DFT results

Within DFT-r2SCAN, 193Ir Mössbauer spectroscopy of Ga3Ir2Mg (Cmmm) is found to have an Ir Mössbauer ΔEQ of -1.60 mm/s, an iridium electric field gradient (Vzz) of -10.4 ×10²¹ V/m² and a η of the EFG at Ir of 0.10.
Within r2SCAN+rVV10, Hg2PaCl5 (I4/mmm) is found to have a mercury electric field gradient (Vzz) of -38.5 ×10²¹ V/m², a η of the EFG at Hg of 0.00, a Hg quadrupolar coupling magnitude of 360 MHz and a highest NQR transition frequency for Hg of 180 MHz.
Within r2SCAN + spin-orbit coupling, In3MnPt12 (P4/mmm) is found to have a mL(Mn) with spins along the c direction of 0.029 μ_B and an orbital magnetic moment of manganese with spins along [110] of 0.031 μ_B.
Within r2SCAN with HSE06 band edges, the TiGe2–Cd2SeTe (110) interface (remark: this method failed a lab check: a barrier's change between two contacts on one III–V crystal; this method failed a lab check: a barrier's change between two nitrides or other such compounds on Si or Ge) is found to have a barrier height ΦBn of -0.14 eV and a barrier height ΦBp of 1.24 eV.
Within DFT-r2SCAN, Au2Pt7Y3 (R-3m) is found to have a gold electric field gradient (Vzz) of -24.2 ×10²¹ V/m², a η of the EFG at Au of 0.00, an Au quadrupolar coupling magnitude of 320 MHz and a highest NQR transition frequency for Au of 160 MHz.
TiNb2O7 (titanium niobium oxide) (Cm) was studied in r2SCAN + spin-orbit coupling (remark: The holes are so heavy that they may hop rather than move in bands, which the calculation assumes), where its S (undoped, τ ∝ 1/DOS, 900 K) equals -1034 μV K⁻¹.
Within r2SCAN+rVV10, Cu2GaInSe2Te2 (C2) is found to have an rms displacement of Se along the a axis at 298 K of 0.105 Å, an rms displacement of Se along the b axis at 298 K of 0.106 Å and a root mean square atomic displacement (Se, ∥ c, 298 K) of 0.104 Å.
AuGa4In (C2/m) was studied in DFT-r2SCAN, where its gold electric field gradient (Vzz) equals -13.6 ×10²¹ V/m², its η of the EFG at Au equals 0.26, its Au quadrupolar coupling magnitude equals 180 MHz and its highest NQR transition frequency for Au equals 91.1 MHz.
Cl2F2In2V (C2/m) was studied in r2SCAN + spin-orbit coupling, where its orbital moment μL of V for spins parallel to [1 −0.06 −0.94] equals -0.023 μ_B and its orbital moment μL of V for spins parallel to [0.56 0.03 1] equals -0.025 μ_B.
Within r2SCAN+rVV10, Cs3HgI3 (R-3) is found to have a Hg quadrupolar coupling magnitude of 12.7 MHz and a highest NQR transition frequency for Hg of 6.34 MHz.
Within DFT-r2SCAN, NbPt4Rh (Cmmm) is found to have a spectral width of the indefinite-permittivity range of 0.00 eV.
Within r2SCAN+rVV10, the Rh (110)/1L MoSe2 junction is found to have a vacuum level change (sheet-covered minus bare surface) of -0.009 eV.
Cs4F12Hg3K (Im-3m) was studied in DFT-r2SCAN, where its mercury electric field gradient (Vzz) equals -13.8 ×10²¹ V/m².
Within DFT-r2SCAN, HgO6Pd2Pt (Cmmm) is found to have a mercury electric field gradient (Vzz) of -22.0 ×10²¹ V/m², a η of the EFG at Hg of 0.62, a Hg quadrupolar coupling magnitude of 206 MHz and a highest NQR transition frequency for Hg of 109 MHz.
S substituting for O in beta-zinc pyrophosphate (8j position, fractional coordinates 0.22, 0.15, 0.22, at the defect's most favourable allowed chemical potentials) was studied in r2SCAN with HSE06 band edges, where its defect formation energy of the +1 charge state for EF at the valence band edge equals -0.04 eV.
Within DFT-r2SCAN, BaIrO6Ru (P312) is found to have a Ba root mean square displacement (1D RMSD) at 298 K of 0.100 Å, a Ru root mean square displacement (1D RMSD) at 298 K of 0.075 Å, an Ir root mean square displacement (1D RMSD) at 298 K of 0.074 Å and an O root mean square displacement (1D RMSD) at 298 K of 0.100 Å.
Within DFT-r2SCAN, the a-SiO2–Ta3Zr interface (remark: a learned potential made the glass; the effective work function missed its lab check) is found to have an unrelaxed work of separation of 2.345 J m-2.
Zr3Ga2 (P4/mbm) was studied in DFT-r2SCAN, where its highest magnon speed equals 60 km s⁻¹.
Within HSE06 + spin-orbit coupling, ZnAl4As4Se (R3m) is found to have an equilibrium electron-hole pair density of the undoped crystal at 900 K of 2.1e+14 cm^-3.
ZrZnIn (C2/m) was studied in DFT-r2SCAN, where its formation energy relative to the convex hull equals 41 meV atom⁻¹.
Within DFT-r2SCAN, Ag5Pt2 (C2/m) is found to have a platinum electric field gradient (Vzz) of 4.95 ×10²¹ V/m² and a η of the EFG at Pt of 0.23.
TaSe2 (R-3m) was studied in r2SCAN+rVV10, where its luminous transmittance of a 10 nm thick film equals 62 %.
Within DFT-r2SCAN, CuAuF4 (I4/mcm) is found to have an Au quadrupolar coupling magnitude of 220 MHz and a highest NQR transition frequency for Au of 114 MHz.
Within DFT-r2SCAN, the 193Ir Mössbauer spectrum of Hf2ZrIrCu2Al3 (Amm2) is found to have an Ir Mössbauer ΔEQ of -2.15 mm/s, an iridium electric field gradient (Vzz) of -13.9 ×10²¹ V/m² and a η of the EFG at Ir of 0.06.